double perovskite LiBa2ReO6 | r²SCAN+rVV10 | ΔEf -2.65 eV per atom